First-principles data

When CdSiN<sub>2</sub> (I-42d, No. 122) (-2.25% biaxial (001) strain at constant perpendicular cell length) is calculated with PBE0, the calculated bandgap energy is 4.01 eV.

When Ga<sub>2</sub>Al<sub>3</sub>As<sub>3</sub>Sb<sub>2</sub> (Imm2, No. 44) ((001) in-plane biaxial strain of +3%) is calculated with DSH, the calculated bandgap energy is 1.27 eV.

We ran r²SCAN on MgCdHgS<sub>3</sub> (Cm, No. 8) and found that its heat of formation is -0.90 eV per atom.

We ran GGA-PBEsol on Heusler ZrPd2Al (Fm-3m) (+3% biaxial strain in the (001) plane, other dimensions held) and found that its calculated bandgap energy is 0.00 eV. In experiments on unstrained ZrPd2Al (Heusler, Fm-3m), the band gap is 0 eV (a metal, no gap).